First-principles data

formula & space group & system & theory & remark & result & measured \\
\hline
SnGe3I8 & #166 & - & DFT-LDA & - & B0 19 GPa & - \\
Ti3CN2 & #71 & - & DFT-LDA & doubtful: it includes the strain energy of another functional's geometry & formation energy -1.80 eV atom⁻¹ & - \\
hexagonal-diamond germanium & - & neutral O interstitial defect (O_i), under +1.2% of biaxial strain in the (0001) plane, 36-atom cell & GFN1-xTB (tight binding) & - & calculated energy of the lowest unoccupied state relative to the highest occupied state 0.030 eV & - \\
Cd3SSe2 & #8 & neutral S vacancy (V_S) (site 2 of 2), 24-atom cell, from the pure elements & DFT (PBEsol) & - & formation energy E_f 2.71 eV & - \\
niobium carbide (NbC) & #216 & - & DFT (PBEsol) & - & unit-cell edge length a 4.797 angstrom; crystallographic density Dx 6.312 g/cm³; nearest-neighbor distance averaged over all atoms 2.077 angstrom; smallest interatomic separation 2.077 angstrom & NbC (B1 (rock salt), Fm-3m): density 7.78 g/cm³ \\
InGaN2 & #156 & - & DFT (PBEsol) & - & cell volume per atom 13.4 Å3/atom & - \\
Ni2GeSi(100) surface & #4 & 9.2 Å film & DFT (PBEsol) & - & vacuum work function 4.67 eV & - \\
Al7P3As2Sb2 & #160 & neutral As vacancy (V_As) (site 2 of 2), 56-atom cell, from the pure elements & r2SCAN meta-GGA & doubtful & formation energy E_f 4.41 eV & - \\
LiAgTe & F-43m & (110) surface, 11.5 Å film & PBE+D3(BJ) & - & IP 4.35 eV & - \\
zinc telluride (ZnTe) & - & thin film exposing the (10-10) face, about 11 Å thick, with Se for the outermost Te & WC & - & electron affinity χ 3.90 eV & - \\
NiP2SnSe6 & #5 & - & HSE03 & - & magnetization M 0.20 μ_B/atom & - \\
InGaO3 & Cm & neutral In-on-Ga antisite (6-fold site), 30-atom cell & HSE06@PBE & - & calculated widest DOS gap near the Fermi level EF 3.069 eV; calculated energy of the lowest unoccupied state relative to the highest occupied state 3.069 eV & undoped InGaO3 (β-Ga2O3 type, C2/m): band gap 3.3 eV (approximate) \\